Computed values

methyl-functionalized amorphous SiO₂ (model of SiOCH) with 2.8 Si-CH₃/nm² and 1.4 OH/nm², reaction OH* + OctPO3H2 → C8H18O3P* + H2O (OctPO3H2 = octylphosphonic acid), 2.90 nm² supercell, gas pressure 10 Pa / transition-state theory on HSE06-D3(BJ)//r²SCAN+rVV10 (remark: not checked against measurements; one patch of a glass that a learned potential made; the slab may have a lower form) / Arrhenius desorption energy E_des of the gaseous product, T = 250 °C 0.36 eV / log10 of the desorption rate constant of the gaseous product in s⁻¹ at 250 °C 11.6